{"formula": "SrIrGaO6", "sg": "P312", "xc": "OFR2", "remark": "doubtful: the average over energy may be far from the value at the Fermi level itself, and can even change the other way", "density of states N(E) averaged over approximately E_F ± 0.2 eV [states/eV per atom]": 0.699}